{"compound": "Li8Sr", "space_group": "Fm-3m", "method": "DFT (r2SCAN)", "ρ [g/cm³]": 1.03, "E_coh [eV per atom]": 1.54, "Fermi-level density of states [per eV per atom]": 0.486}
{"compound": "tetragonal perovskite KCrF3", "method": "r2SCAN+rVV10", "ρ [g/cm³]": 3.43, "energy relative to competing phases [meV atom⁻¹]": 74, "E_coh [eV per atom]": 4.37}
{"compound": "NbVMoO8", "space_group": "Cm", "method": "DFT (r2SCAN)", "ρ [g/cm³]": 4.11, "energy relative to competing phases [meV atom⁻¹]": 54, "E_coh [eV per atom]": 6.02}
{"compound": "La2OsI2", "space_group": "R-3m", "method": "DFT (PBE)", "ρ [g/cm³]": 6.29, "energy relative to competing phases [meV atom⁻¹]": 217, "E_coh [eV per atom]": 4.69}
{"compound": "MnAl2O4 spinel", "space_group": "Fd-3m", "experiment": "density 4.12 g/cm³ (spinel, powder, 293 K, pycnometry)", "method": "DFT (r2SCAN)", "ρ [g/cm³]": 4.17, "energy relative to competing phases [meV atom⁻¹]": -27, "E_coh [eV per atom]": 6.04}
{"compound": "AgVF4", "space_group": "P21/c", "method": "r2SCAN+U", "ρ [g/cm³]": 4.77}
{"compound": "BaZnAl", "space_group": "P-6m2", "method": "DFT (LDA)", "ρ [g/cm³]": 4.62, "Fermi-level density of states [per eV per atom]": 0.92}
{"compound": "BaSrI3", "space_group": "Cm", "method": "r2SCAN+rVV10", "ρ [g/cm³]": 4.81, "E_coh [eV per atom]": 3.52}
{"compound": "Ba2Mn2CuGaP4", "space_group": "P42/nmc", "method": "DFT (r2SCAN)", "ρ [g/cm³]": 5.11, "energy relative to competing phases [meV atom⁻¹]": 23, "E_coh [eV per atom]": 3.96, "Fermi-level density of states [per eV per atom]": 0.05}
{"compound": "LaSbOTe2", "space_group": "R-3m", "method": "r2SCAN+rVV10", "ρ [g/cm³]": 6.37, "energy relative to competing phases [meV atom⁻¹]": 83, "E_coh [eV per atom]": 4.63}
{"compound": "RbU2O6", "space_group": "Ima2", "method": "DFT (r2SCAN)", "ρ [g/cm³]": 6.60, "energy relative to competing phases [meV atom⁻¹]": 25, "E_coh [eV per atom]": 6.40}
{"compound": "Cs4KBr5", "space_group": "R-3m", "method": "r2SCAN+rVV10", "ρ [g/cm³]": 3.63, "energy relative to competing phases [meV atom⁻¹]": 40, "E_coh [eV per atom]": 3.15}
{"compound": "Cs8Lu3Al5O16", "space_group": "P21", "method": "DFT (r2SCAN)", "ρ [g/cm³]": 5.43, "energy relative to competing phases [meV atom⁻¹]": 25, "E_coh [eV per atom]": 5.34}
{"compound": "Ni2SiO4", "space_group": "Pnma", "experiment": "density 4.92 g/cm³ (liebenbergite (olivine), synthetic)", "method": "r2SCAN+U", "ρ [g/cm³]": 4.89, "energy relative to competing phases [meV atom⁻¹]": -7}
{"compound": "KRaGaTe5", "space_group": "I4/mcm", "method": "r2SCAN+rVV10", "ρ [g/cm³]": 5.74, "energy relative to competing phases [meV atom⁻¹]": 39, "E_coh [eV per atom]": 3.17}
{"compound": "Th3P4-type Ti3N4", "space_group": "I-43d", "method": "DFT (r2SCAN)", "ρ [g/cm³]": 5.18, "E_coh [eV per atom]": 6.22}
{"compound": "Ca2Ag3Zn14", "space_group": "R-3m", "method": "DFT (r2SCAN)", "ρ [g/cm³]": 6.94, "energy relative to competing phases [meV atom⁻¹]": 30, "E_coh [eV per atom]": 1.93, "Fermi-level density of states [per eV per atom]": 0.31}
{"compound": "Nb2ReB2", "space_group": "P4/mbm", "method": "DFT (r2SCAN)", "ρ [g/cm³]": 10.90, "E_coh [eV per atom]": 7.28, "Fermi-level density of states [per eV per atom]": 0.31}
{"compound": "VWC2", "space_group": "R3m", "method": "DFT (r2SCAN)", "ρ [g/cm³]": 11.10, "energy relative to competing phases [meV atom⁻¹]": 51, "E_coh [eV per atom]": 7.31}
{"compound": "ScNbO4", "space_group": "I41md", "method": "DFT (r2SCAN)", "ρ [g/cm³]": 4.70, "energy relative to competing phases [meV atom⁻¹]": 38, "E_coh [eV per atom]": 6.96}
{"compound": "Li2SrCaF6", "space_group": "P21/m", "method": "DFT (r2SCAN)", "ρ [g/cm³]": 3.71, "energy relative to competing phases [meV atom⁻¹]": 39, "E_coh [eV per atom]": 5.01}
{"compound": "TaWC2", "space_group": "P63/mmc", "method": "r2SCAN+rVV10", "ρ [g/cm³]": 14.77, "energy relative to competing phases [meV atom⁻¹]": 231, "E_coh [eV per atom]": 8.27, "Fermi-level density of states [per eV per atom]": 0.32}
{"compound": "LaCuGa", "space_group": "Pnma", "method": "r2SCAN+rVV10", "ρ [g/cm³]": 7.37, "energy relative to competing phases [meV atom⁻¹]": -2, "E_coh [eV per atom]": 4.30, "Fermi-level density of states [per eV per atom]": 0.57}
{"compound": "Lu2NiPt", "space_group": "Amm2", "method": "DFT (r2SCAN)", "ρ [g/cm³]": 12.71, "energy relative to competing phases [meV atom⁻¹]": 3, "E_coh [eV per atom]": 5.66, "Fermi-level density of states [per eV per atom]": 0.63}
{"compound": "CsAlTe2", "space_group": "C2", "system": "NM calculation", "method": "DFT (PBE)", "ρ [g/cm³]": 4.16, "E_coh [eV per atom]": 3.04}
{"compound": "Co2HfAl", "space_group": "Fm-3m", "method": "DFT (r2SCAN)", "ρ [g/cm³]": 9.80, "energy relative to competing phases [meV atom⁻¹]": -79, "E_coh [eV per atom]": 5.41, "Fermi-level density of states [per eV per atom]": 0.23}
{"compound": "Cs2AgSnBr6", "space_group": "Fm-3m", "method": "r2SCAN+rVV10", "ρ [g/cm³]": 4.80, "energy relative to competing phases [meV atom⁻¹]": 18, "E_coh [eV per atom]": 3.00, "Fermi-level density of states [per eV per atom]": 0.12}
{"compound": "CoReO4", "space_group": "Cmmm", "method": "r2SCAN+U", "ρ [g/cm³]": 7.93}
{"compound": "AlSbI6", "space_group": "C2/c", "experiment": "AlSbI6 (monoclinic): density 4.39 g/cm³ (calculated from X-ray cell)", "method": "r2SCAN+rVV10", "ρ [g/cm³]": 4.23, "energy relative to competing phases [meV atom⁻¹]": 27, "E_coh [eV per atom]": 2.43}
{"compound": "KBe2F5", "space_group": "P31m", "method": "r2SCAN+rVV10", "ρ [g/cm³]": 2.66, "energy relative to competing phases [meV atom⁻¹]": 17, "E_coh [eV per atom]": 5.08}
{"compound": "Mn5CoGa2", "space_group": "Amm2", "method": "DFT (r2SCAN)", "ρ [g/cm³]": 7.12, "E_coh [eV per atom]": 3.49, "Fermi-level density of states [per eV per atom]": 0.60}
{"compound": "olivine-type Mg2SiS4", "space_group": "Pnma", "method": "DFT (r2SCAN)", "ρ [g/cm³]": 2.43, "energy relative to competing phases [meV atom⁻¹]": -44, "E_coh [eV per atom]": 4.17}